Computed values

With hybrid DFT (HSE06), we obtain for SrV2O6 (Pbcn) a magnetic moment per atom of 0.0 μ_B/atom.

With DFT (r2SCAN), we obtain for IrSb (P63/mmc) a magnetic moment per atom of 0.0 μ_B/atom.

Calculations on Au2 Pd1 Ti1 (Pmmn) with DFT (r2SCAN) yield a magnetic moment per atom of 0.0 μ_B/atom.

Calculations on O12 Pr5 Ru2 (C2/m) with r2SCAN+rVV10 (remark: 4f moments left out) yield a magnetic moment per atom of 0.0 μ_B/atom.

Calculations on Na2 O6 Si2 Zn1 (Fdd2) with DFT (r2SCAN) yield a magnetic moment per atom of 0.0 μ_B/atom.

With r2SCAN0, we obtain for O5 Sc2 Ti1 (Cmc21) a magnetic moment per atom of 0.0 μ_B/atom.

Calculations on Li3 N4 Ni4 Sr3 (Immm) with DFT (r2SCAN) (remark: the magnetic order is undecided) yield a magnetic moment per atom of 0.0 μ_B/atom.

Calculations on Hf1 P1 S1 (Immm) with hybrid DFT (HSE06) yield a magnetic moment per atom of 0.0 μ_B/atom.

Calculations on WAlB MAB phase with DFT (r2SCAN) yield a magnetic moment per atom of 0.0 μ_B/atom.

Calculations on CoGe2 (I4/mcm) with DFT (r2SCAN) (remark: the magnetic order is undecided) yield a magnetic moment per atom of 0.0 μ_B/atom.

Calculations on Y4Co3Ga16 (P4/mmm) with DFT (r2SCAN) yield a magnetic moment per atom of 0.0 μ_B/atom.

Calculations on O12 Y4 Zr3 (P-1) with DFT (r2SCAN) yield a magnetic moment per atom of 0.0 μ_B/atom.

With DFT (r2SCAN), we obtain for H7 K3 Mg2 (I4/mmm) a magnetic moment per atom of 0.0 μ_B/atom.

With DFT (r2SCAN), we obtain for C1 Ti1 Zr1 (C2/m) a magnetic moment per atom of 0.0 μ_B/atom.

With r2SCAN+U, we obtain for As1 Cd1 Cr1 O5 (C2/c) a magnetic moment per atom of 0.0 μ_B/atom.

With r2SCAN+U, we obtain for Mn1 O3 Zr1 (R-3) a magnetic moment per atom of 0.0 μ_B/atom.

Calculations on KMgPO4·H2O (Pmn21) with r2SCAN+rVV10 yield a magnetic moment per atom of 0.0 μ_B/atom.

With DFT (r2SCAN), we obtain for Hf2 Rh1 (Fd-3m) a magnetic moment per atom of 0.0 μ_B/atom.

With DFT (r2SCAN), we obtain for Zn2Sn2Sb3N (C2) a magnetic moment per atom of 0.0 μ_B/atom.

With DFT (r2SCAN), we obtain for Cu1 Ge4 Zr2 (Amm2) a magnetic moment per atom of 0.0 μ_B/atom.

Calculations on Ca1 Ga1 N1 (P4/nmm) with DFT (r2SCAN) yield a magnetic moment per atom of 0.0 μ_B/atom.

With DFT (r2SCAN), we obtain for Be1 Cu15 (Im-3m) a magnetic moment per atom of 0.0 μ_B/atom.

Calculations on Cu6FeO8 (Fm-3m) with r2SCAN+U (remark: the magnetic order is undecided) yield a magnetic moment per atom of 0.3 μ_B/atom.

Calculations on Cu7 Mn11 O24 (P1) with r2SCAN+U+rVV10 yield a magnetic moment per atom of 0.9 μ_B/atom.

Calculations on Ga4 Mn8 Y1 (I-4m2) with DFT (r2SCAN) (remark: the magnetic order is undecided) yield a magnetic moment per atom of 0.0 μ_B/atom.

With DFT (r2SCAN), we obtain for Ho2 Ni1 Si1 (Amm2) (remark: 4f moments left out) a magnetic moment per atom of 0.0 μ_B/atom.

With DFT (r2SCAN), we obtain for Hf1 N1 Ti1 Zn1 (Cmcm) a magnetic moment per atom of 0.0 μ_B/atom.

With r2SCAN+rVV10, we obtain for F5 Na1 Te1 (Pbcm) a magnetic moment per atom of 0.0 μ_B/atom.

Calculations on antifluorite K2O (Fm-3m) with DFT (r2SCAN) yield a magnetic moment per atom of 0.0 μ_B/atom.

Calculations on Fe5 Pd7 (P4/mmm) with DFT (r2SCAN) yield a magnetic moment per atom of 1.5 μ_B/atom.

With DFT (r2SCAN), we obtain for Ge3 Ni2 Sc1 (I4/mmm) a magnetic moment per atom of 0.0 μ_B/atom.

Calculations on MoSi2-type OsAl2 with DFT (r2SCAN) yield a magnetic moment per atom of 0.0 μ_B/atom.